DFT results

Task: estimate the r²SCAN result for Mn interstitial at the 90° Shockley partial dislocation in cubic Si (space group Fd3̄m, #227) (Burgers vector 1/6⟨112⟩, line along ⟨110⟩, glide plane (111), core structure: glide set, with the double-period reconstruction, one defect per 15.4 Å of line) (remark: this method missed its lab check).
Answer: defect–dislocation binding energy at EF = EV + 0.07 eV, positive for attraction 0.33 eV and defect–dislocation binding energy at EF = EV + 0.59 eV, positive for attraction 0.26 eV

Q: What does dielectric-dependent r2SCAN hybrid on r2SCAN geometries give for substitutional Nb on the Si site at the C-core 90° Shockley partial in cubic SiC (space group F4̄3m, #216) (Burgers vector 1/6⟨112⟩, line along ⟨110⟩, glide plane (111), core structure: glide set, with the double-period reconstruction, one defect per 12.3 Å of line) (remark: the same calculation in r2SCAN missed its lab check in Si)?
A: The defect–dislocation binding energy for q = +1, positive for attraction is 0.99 eV.

Task: estimate the r²SCAN result for Be_i at the As-terminated core of the 90° Shockley partial in cubic gallium arsenide GaAs (space group F4̄3m, #216) (Burgers vector 1/6⟨112⟩, line along ⟨110⟩, glide plane (111), core structure: glide set, with the double-period reconstruction, one defect per 16.0 Å of line) (remark: this method missed its lab check in Si; includes the potential of a charged line, which depends on the cell).
Answer: Eb to the dislocation (Eb > 0 attractive), EF at midgap, q_core = -2, q_bulk = +2 2.01 eV